First-principles data

* Sr2ScGaO5 [Ima2]: DFT-r2SCAN maximum polar-mode LO frequency ωLO 735 cm^-1
* SrCaCuO3 [No. 12], at 300 K: DFT-r2SCAN wavenumber below which modes carry 50% of the heat in a polycrystal with 100 nm grains 99 cm^-1, wavenumber below which modes carry 90% of the heat in a polycrystal with 100 nm grains 272 cm^-1